First-principles data

DFT-PBEsol gives In4NSb2As (Pm, No. 6) a bulk modulus of 55 GPa.
DFT-PBEsol gives Cu3PTe4 (P-43m, No. 215) a bulk modulus of 63 GPa.
PET-MAD-S 1.6 (machine-learned potential) predicts that CdZn2S2Te (Imm2, No. 44) has a bulk modulus of 59 GPa.
PET-MAD-S 1.6 (machine-learned potential) predicts that BaSr3ZnCd (Amm2, No. 38) has a bulk modulus of 17 GPa.
DFT-PBEsol gives Cu8Ag (I4/mmm) a bulk modulus of 161 GPa.
PBEsol+D3(BJ) gives Cs2Li2MgZnS4 (C222, No. 21) a bulk modulus of 37 GPa.
DFT-PBEsol gives Hg4Se3Te (Cm, No. 8) a bulk modulus of 46 GPa.
DFT-PBEsol predicts that AuGaS2 (P42/m, No. 84) has a bulk modulus of 9 GPa.